Within HISS, Cu2InAlS4 (space group I-42m) (-1.5% uniaxial strain along [001]) is found to have a calculated bandgap of 2.4 eV.

Within GGA-PBEsol, ScCuIn (space group F-43m) (using the ScZnIn cell parameters) is found to have a calculated bandgap of 0.0 eV.